First-principles data

## MoO₂Br₂(ads) → MoOBr₂(ads) + O(ads) on Mo(110) at an Al precoverage of 14.3 nm⁻², periodic surface cell of 1.12 square nanometres
RPBE//rev-vdW-DF2 results
remark: the barrier may be far too high, as the top wasn't joined to the reactant; no saddle, as the path falls straight to the products
highest energy on the proposed pathway, relative to the vapour-phase reactant: -1.76 eV

## reaction Co(CO)₃(NO)* → Co(CO)₂(NO)* + CO* on Co/Si-terminated CoSi(100) precovered with 5.1 CH₃ per nm², periodic surface cell of 1.17 square nanometres
RPBE//rev-vdW-DF2 results
remark: the surface itself rearranges; the layer rearranges into a higher form than its reference, and a lower one may exist; an adsorbed state may be short-lived; the barrier may be too high, as the path starts above the reactants' lowest state; the reactant is unbound in this method, so this means little
forward activation barrier from the adsorbed reactant: 0.78 eV

## amorphous In-Ga-Zn oxide (In:Ga:Zn = 1:4:1), Ga atom (bonded to 5 O; to 6 O without the defect; 2.21 Å from the defect) at an O vacancy holding two H (charge +2; as one H on metal and a hydroxyl; the missing O was bonded to 1 In, 1 Ga and 2 Zn; nearest metals Zn at 1.9 Å, Zn at 2.0 Å, Ga at 2.2 Å, In at 2.4 Å and Ga at 3.5 Å)
r2SCAN meta-GGA results
remark: such values missed their lab check; a learned potential made the glass; the structure isn't a minimum in HSE06
⁷¹Ga QCC (C_Q): 8.2 MHz
η (EFG): 0.78

## HZO (HfZrO₄) [Pc, no. 7], complex of La on the Hf site and F on the O site, polar orthorhombic phase, Hf and Zr in alternate (001) planes, charge 0, on the O site with 2 Hf at 2.04 to 2.13 Å and 1 Zr at 2.17 Å, atom: O with 1 Zr at 2.03 Å, 1 Hf at 2.06 Å and 1 La at 2.21 Å, 2.2 Å from the defect
PBEsol ΔSCF on r2SCAN geometries results
remark: such values missed their lab check
O 1s core-level shift relative to the same site in the perfect crystal: -0.22 eV
O 1s core-level shift with respect to the site-averaged pristine bulk value: -0.44 eV

## β-Si₃N₄(0001) termination carrying 6.0 OH + 6.0 NH per nm², surface O atom (bonded to Si, and to Ti of the adsorbate; accepting an H bond from N; 0.1 Å above the adsorbate-free surface's top heavy atom) beside reacted Ti(NMe2)4 (turned into C8H25N4Ti (with H from the slab, on O)), coverage 0.67 × 10¹⁴ cm⁻²
r2SCAN on r2SCAN+rVV10 geometries results
remark: the surface is metastable, as it has a lower form; other products may be lower
net Bader charge of the oxygen atom in the ground state: -1.54 e
Bader charge of O with the core hole (hole charge included): -0.89 e

## a-InGaZnO₄ (cooling rate 3 K/ps), metal atom (of those within 4 Å) whose 1s level changes most at interstitial H (charge +1)
r2SCAN meta-GGA results
remark: such values missed their lab check; a learned potential made the glass; most sites include a lasting rearrangement of the glass
mean absolute ⁶⁷Zn quadrupolar coupling constant C_Q over 7 sites where that atom is Zn: 25.4 MHz
smallest absolute ⁶⁷Zn quadrupole coupling constant C_Q among 7 sites occupied by Zn: 16.9 MHz
greatest magnitude of C_Q = e²qQ/h for ⁶⁷Zn among 7 sites where the species is Zn: 43.7 MHz
standard deviation (1σ) of the magnitude of the ⁶⁷Zn quadrupolar coupling constant C_Q over 7 Zn sites: 8.9 MHz

## amorphous indium-zinc oxide (2:1 In:Zn), O atom (of a hydroxyl; neighbours Zn at 2.10 Å (which has 4 O), In at 2.15 Å (5 O), In at 2.23 Å (5 O); H at 1.016 and 2.27 Å; 1.02 Å from the defect) at two interstitial H from a split H2 (charge 0; as one H on metal and a hydroxyl; the metals nearest to either H are Zn at 1.8 Å, In at 2.0 Å, Zn at 2.5 Å, In at 2.6 Å and In at 2.6 Å)
HSE06 ΔSCF on r2SCAN geometries results
remark: a learned potential made the glass
core-electron binding energy shift ΔCEBE of O 1s from the O mean in the defect-free film: 2.04 eV

## amorphous indium gallium zinc oxide with an atomic ratio of In:Ga:Zn = 1:3:6, O atom (bonded to 2 Ga and 1 Zn; 3.45 Å from the defect) at an O vacancy (charge 0; the missing O was bonded to 4 Zn; nearest metals Zn at 1.6 Å, Zn at 1.8 Å, Zn at 1.8 Å, Zn at 2.9 Å and Zn at 3.1 Å)
r2SCAN meta-GGA results
remark: such values missed their lab check; a learned potential made the glass
nuclear quadrupole coupling constant C_Q of ¹⁷O: 5.42 MHz
η (EFG): 0.30

## wurtzite aluminum nitride, Pd on the Al site, charge 0, spin 3/2, about C3v symmetry, nucleus: N with 3 Al at 1.86 to 1.88 Å and 1 Pd at 2.08 Å, 2.08 Å from the atom with the most spin, mean of 4 alike
r2SCAN on HSE06 geometries results
e²Qq/h (¹⁴N): 2.25 MHz
Voronoi spin population of the atom: 0.325 electrons

## wurtzite beryllium oxide, Ta interstitial, at the chemical-potential limit giving the lowest formation energy, Δμ(Ta) = 0 eV (elemental reference)
r2SCAN with HSE06 band edges results
remark: a lower state may be missing; an unsure finite-size correction; not checked against measurements
formation energy in the +5 charge state with the Fermi level at the valence band maximum: -6.09 eV

## the reaction CH2CO* → CH2* + CO* on Ir(100)
rev-vdW-DF2 results
TS bond distance of the cleaving C–C bond: 1.65 Å
ν‡ (magnitude of the imaginary frequency, fixed slab): 201 cm⁻¹
transition-state net Bader charge of the adsorbate: -0.23 e
zero-point energy correction to the forward activation energy: -0.06 eV

## oxygen vacancy close to the Si(001)–SiO₂ interface in structural model 3, 5.7 Å into the amorphous SiO2 from interface 1, total charge 0, reaction: Si-Si + H2O → Si-OH + H-Si
r2SCAN+rVV10 results
remark: one path at one site in one model; not checked against measurements
relative energy of the initial state (zero: separated neutral site and H₂O gas molecule): -0.57 eV
relative energy of the transition state (zero: separated neutral site and H₂O gas molecule): 0.78 eV
final-state energy, E_FS, with the bare neutral site and H₂O in the gas phase as the energy zero: -2.32 eV

## m-hafnium oxide, W interstitial, spin magnetic moments of 1 and 0 μB in charge states -3 and -4, respectively
r2SCAN meta-GGA results
remark: one charge is never the lowest (negative U); one charge would lose its carrier to a band
mass-weighted lattice relaxation ΔQ between the -3 and -4 charge states: 6.61 amu^½ Å
maximum displacement of any atom between the q = -3 and q = -4 geometries: 0.40 Å

## amorphous indium gallium zinc oxide with an atomic ratio of In:Ga:Zn = 2:3:1, In atom (bonded to 4 O; to 5 O without the defect; 2.30 Å from the defect) at an O vacancy (charge +2; the missing O was bonded to 1 In, 1 Ga and 1 Zn; nearest metals Zn at 1.7 Å, Ga at 1.9 Å, In at 2.3 Å, Ga at 3.5 Å and Ga at 3.8 Å)
HSE06 on r2SCAN geometries results
remark: such values missed their lab check, which had only other elements; a learned potential made the glass
nuclear quadrupole interaction constant C_Q(¹¹⁵In): 491 MHz

## the reaction Ru(chd)(CO)3* → Ru(chd)(CO)2* + CO* on Ru(10-15) precovered with 11.8 H per nm², 1.69 nm² cell, chd: 1,3-cyclohexadiene
RPBE//rev-vdW-DF2 results
remark: an adsorbed state may be short-lived; no saddle, as the path falls straight to the products; the reactant is unbound in this method, so this means little
activation energy along the proposed path, from the adsorbed reactant: 0.01 eV

## O vacancy near the (0001)-oriented 4H-SiC/Al₂O₃ interface, 0.5 Å into the amorphous Al2O3 from interface 2, the C face, (000-1), of 4H-SiC against Al2O3, total charge +1, reaction: H in the O vacancy → the vacancy + H on a nearby anion
HISS + transition-state theory with a kT/h prefactor results
remark: one path at one site in one model; the products have a lower arrangement; not checked against measurements
log10(k_rev/s⁻¹) with zero-point energy correction at 125 °C: 6.7
log10(k_rev/s⁻¹) with zero-point energy correction at 400 °C: 9.5